compound  space group  functional  electron effective mass [m_e]
Sr3WO6  C2/m  vdW-DF  1.03